ScPd (space group Pm-3m, no. 221); PBE; DOS within ~0.2 eV of EF 0.675 states/eV per atom; mean magnitude of the group velocity on the Fermi surface 6.239 10⁵ m/s